Nd3CuGeS7 (P63): calculated and measured properties

### Density
| source | value | notes |
|---|---|---|
| DFT-r2SCAN | 5 g/cm³ | calculated |
| lab | 5.123 g/cm³ | hexagonal, calculated from X-ray cell |